First-principles data

clean TiN(100), reacted WCl6 (split into Cl4W (on N and Ti) and 2 × Cl (on Ti)), areal coverage of 0.86 per square nanometer by r2SCAN on r2SCAN+rVV10 geometries (remark: other products may be lower) → WF after adsorption 4.76 eV
bare Rh(111) surface, adsorbed product of the step OMe* → H2C=O* + H* (earlier: OMe is adsorbed alone), areal coverage of 1.01 per square nanometer by r2SCAN on r2SCAN+rVV10 geometries (remark: the product may have lower forms) → WF after adsorption 4.97 eV